rSCAN predicts that Sn3TeSe5 (P31m) (constrained to the Pt3TeSe5 lattice) has a calculated band gap of 0.0 eV.
DFT-PBEsol gives TaVO5 (P2/m) (constrained to the TaNbO5 lattice) a calculated band gap of 0.3 eV.
hybrid DFT (HSE06) gives InAlSb2 (P3m1) ([11-20] axis strained by +2%, remaining dimensions unchanged) a calculated band gap of 0.8 eV.
DFT (LDA) gives InAlPSb (P3m1) (constrained to the GaAlPSb lattice) a calculated band gap of 0.0 eV.
HSE03 gives Zn4As2Se (P-6m2) a calculated band gap of 0.0 eV.
DFT-PBE predicts that Al2AsP (P3m1) (under biaxial strain of +3% in the (10-10) plane) has a calculated band gap of 1.3 eV.
PW91 gives rocksalt InN (sheared by +0.75% between the [110] and [001] axes) a calculated band gap of 0.0 eV. When unstrained InN (wurtzite, P63mc) is measured, the band gap is 0.7 eV (298 K, approximate).
DFT-PBEsol gives Mg2HgZnO4 (P4mm) a calculated band gap of 0.0 eV.
rev-vdW-DF2 gives InB2N3 (Cmcm) (under an applied pressure of 4 GPa) a calculated band gap of 0.5 eV.
GLLB-SC predicts that tetragonal ZrO2 (+2% uniaxial deformation along [110]) has a calculated band gap of 7.0 eV. When unstrained ZrO2 (tetragonal, P42/nmc) is measured, the band gap is 5.8 eV.
PBE+D3(BJ) predicts that AsSb3Se2Te4 (R3m) has a calculated band gap of 0.0 eV.
hybrid DFT (HSE06) predicts that Cd2GeSiO6 (R3) ([0001] axis strained by +2.4%, remaining dimensions unchanged) has a calculated band gap of 3.5 eV.